First-principles data

We ran DFT (LDA) on a neutral Mg monovacancy (VMg) in CsMgAgSe2 (space group C2/m) (30-atom supercell, elemental reference states) and found that its formation energy is 3.54 eV.

When an isolated sheet of ordered GaSe0.5S0.5 (space group Pm) (2-layer stack) is calculated with rVV10, the hole mass (harmonic mean over directions) is 2.266 m_e.

When a (010) slab of In5N2AsSb2 (space group Cm) (8.0 Å thick film) is calculated with PET-MAD-S 1.6 (machine-learned potential), the surface energy is 0.44 J/m2.

When a (110) slab of tetragonal CeC2 (7.9 Å thick film) is calculated with r2SCAN+D4, the work function is 2.63 eV. Measurements on CeC2 (I4/mmm) find a work function of 2.49 eV.